1. FeSi-type CoSi, at 2 GPa: DFT-r2SCAN atomic volume 10.4 Å³ per atom